optB88-vdW predicts that trigonal Ag2La2SiZn in P3m1, #156 (on the lattice of La2Ag2SiSn) has a near-Fermi-level density of states (DOS, window half-width ≈ 0.2 eV) of 0.959 states/eV per atom. HSE06 hybrid DFT gives LiFeF4 in Cmmm (+1.6% uniaxial strain along [100], other dimensions held) a mean nearest-neighbour distance of 1.945 Å, a shortest bond length from Fe to its first coordination sphere of 1.884 Å and a maximum first-shell Fe–neighbour separation r_max of 1.984 Å. PET-OMat-S (machine-learned potential) gives tetragonal CrMn2Ni in P4/mmm, #123 (+1.5% uniaxial strain along [100], other dimensions held) a strain energy per atom of 1.004 meV atom⁻¹ and a σ_uniaxial (tensile > 0) of 1.855 GPa. BEEF-vdW predicts that cubic Cl6CsFrTi in F-43m, #216 (remark: doubtful) has a hole conductivity effective mass (directional harmonic mean) of 2.952 m₀. MACE-MPA-0 (machine-learned potential) gives tetragonal PdSb3Ti2 in P-4m2, #115 an average volume per atom of 20.3 Å^3/atom. HISS predicts that monoclinic AlGaIn2Se4 in C2, #5 (+4.5% biaxial strain in the (001) plane, other dimensions held) has a computed E_gap of 2.38 eV. PET-MAD-S 1.6 (machine-learned potential) gives monoclinic Ag2Au2Ca2GeSi3 in C2, #5 an average volume per atom of 19.3 Å^3/atom. r2SCAN meta-GGA predicts that monoclinic Pd3PtSi4Zn2 in C2, #5 has a volumetric mass density of 7.858 g cm⁻³, a mean nearest-neighbour distance of 2.465 Å, a unit-cell parameter a of 8.906 Å, a lattice parameter b of 6.894 Å, a unit-cell parameter c of 5.501 Å and a cell angle beta (conventional cell) of 108.6 °.